Crystal & Symmetry & System & Functional & Remark & Result \\
\hline
monolayer Ga$_2$O$_3$ in the α-In$_2$Se$_3$ structure & - & single-domain polarization reversal in a frozen cell, starting from fourfold metal below, sixfold above, reaction coordinate s = path length in all-atom coordinates & r2SCAN+rVV10 & not checked against measurements & E(s) − E(0) at s = 0.26 Å 10.8 meV per 5-atom cell; E(s) − E(0) at s = 0.52 Å 34.9 meV per 5-atom cell; E(s) − E(0) at s = 0.79 Å 60.9 meV per 5-atom cell; E(s) − E(0) at s = 1.06 Å 79.7 meV per 5-atom cell; E(s) − E(0) at s = 1.32 Å 83.7 meV per 5-atom cell; E(s) − E(0) at s = 1.62 Å 81.6 meV per 5-atom cell \\
hydroxylated α-cristobalite SiO$_2$(101) (single silanols, 4.9 OH/nm²) & - & band of the Si-O stretch of OH bonded to Si (mixed with the bend of OH bonded to Si; motion of the slab's own bonds; the higher in wavenumber of 2 such; 4 modes per cell), 1.6 nm² surface cell & r2SCAN+rVV10 & - & ⟨d⟩ of the stretching bonds 1.629 Å; Cartesian interatomic force constant along the bond 26.5 eV/Å²; relative contribution of the named vibration to the band 46 % \\
Ir & Fm$\bar{3}$m, #225 & randomly placed Re atoms on Ir sites, defect-to-lattice-site ratio 2.9:100, frozen ions, orientationally averaged & LDA + Kubo-Greenwood on PBEsol geometries & spin-orbit coupling, which is left out, would probably raise it & ρ$_0$ 3.6 μΩ cm; residual resistivity per unit defect concentration 1.2 μΩ cm per % of sites \\
the reaction Si2H6* → SiH3SiH2* + H* on Si-terminated TaSi2(10-12) precovered with 15.7 F per nm² & - & 1.53 nm² cell & harmonic transition-state theory on RPBE//rev-vdW-DF2 & the surface itself rearranges; the layer rearranges into a lower form than its reference; it may split as it lands; the layer has a lower arrangement that the search missed; counts from the reactant's rearranged layer; the search may have missed a lower arrangement of the layer; may include a further rebuilding of the surface; the reactant is unbound in this method, so this means little & 200 °C forward rate constant, log10(k/s⁻¹) 2.9; 300 °C forward rate constant, log10(k/s⁻¹) 4.7; 400 °C forward rate constant, log10(k/s⁻¹) 5.9 \\
gas-phase protolysis Rh(C2H4)2Cp + PH$_3$ → Rh(C$_2$H$_4$)$_2$(PH$_2$) + CpH & - & - & ωB97X-D3(BJ) & - & ΔS‡(298 K, 1 bar) relative to separated reactants on the singlet surface -157.8 J/(mol K); ZPE contribution to ΔH‡ relative to the separated reactants on the singlet surface -3.3 kJ mol⁻¹ \\
the gas-phase protolysis BCl2OCH3 + CH3OH → BCl(OCH3)2 + HCl & - & - & transition-state theory with Eckart tunneling on PW6B95-D3(BJ)//ωB97X-D3(BJ) & the same calculation in ωB97M-V missed its lab check on rates & log₁₀ of the rate coefficient in cm³ molecule⁻¹ s⁻¹ at 100 °C in the high-pressure limit -18.7; log₁₀ of the rate coefficient in cm³ molecule⁻¹ s⁻¹ at 200 °C in the high-pressure limit -17.8; log₁₀ of the rate coefficient in cm³ molecule⁻¹ s⁻¹ at 300 °C in the high-pressure limit -17.3; log₁₀ of the rate coefficient in cm³ molecule⁻¹ s⁻¹ at 400 °C in the high-pressure limit -16.8 \\
cyclo[C(CH$_3$)(NCH$_3$)N(CH$_3$)SiH]* → SiHN(C(CH$_3$)(NCH$_3$))(CH$_3$)* on Ni(111) & - & - & rev-vdW-DF2 & - & stretched C-Si bond length in the TS geometry (bond breaking) 2.77 Å; rigid-slab imaginary frequency at the first-order saddle point, given as a positive number 94 cm^-1; net QTAIM charge on the adsorbate in the transition state -0.01 e; zero-point energy correction to the forward activation energy 0.01 eV \\
the gas-phase dissociative electron attachment e⁻ + ZrCl3(hfac) → ZrCl3⁻ + hfac & - & hfac: hexafluoroacetylacetonato & B2GP-PLYP-D3(BJ)//ωB97X-D3(BJ) & not checked against measurements; a ground state's spin is unsure; spin-contaminated & thermochemical threshold at 0 K 4.07 eV \\
GaN with dual cation substitution by Ca (8.33%) and Nb (4.17%) in the layered-hexagonal (h-BN-type) phase, layers held planar & - & cell and ions relaxed to zero stress, single Ga$_{42}$Ca$_4$Nb$_2$N$_{48}$ SQS cell & r2SCAN meta-GGA & not checked against measurements & energy relative to the wurtzite-type (B4) structure 381.2 meV per formula unit \\
4H-SiC & - & O–P defect pair (O$_{\mathrm{i}}$–P$_{\mathrm{C}}$), 4H polytype, charge 0, spin 1/2, on the quasi-cubic site of C, about C1 symmetry, nucleus: P with 1 O at 1.56 Å and 3 Si at 2.11 to 2.14 Å, part of the defect, 2.91 Å from the atom with the most spin & HSE06 hybrid DFT & this charge is never the stable one; probably depends on the cell's size; sensitive to the k-mesh; the isotropic part lacks core polarization & ³¹P isotropic hyperfine interaction a$_{iso}$ 121 MHz; anisotropic part of the ³¹P hyperfine tensor, (A∥ − a$_{iso}$)/2 16.7 MHz \\
the reaction C2H4* → 2 CH2* on Si-terminated PtSi(011) (axes b < a < c) precovered with 15.8 Si per nm² & - & 1.58 nm² cell & rev-vdW-DF2 & not checked against measurements; the surface itself rearranges; the layer rearranges into a higher form than its reference, and a lower one may exist; the search may have missed a lower arrangement of the layer & reaction energy with each species adsorbed separately 0.01 eV \\
polar Pca2₁ Hf$_{0.5}$Zr$_{0.5}$O$_2$ containing Be on 3.12% of cation sites together with compensating O-site vacancies on 1.56% of O sites & - & polar-phase (111) in-plane lattice, ε$_∥$ = 0%, this phase in its lowest-energy epitaxial orientation, single quasirandom Zr$_{16}$Hf$_{15}$BeO$_{63}$ supercell & r2SCAN+rVV10 & not checked against measurements & calculated band gap E$_g$ (counting any defect levels) 4.25 eV \\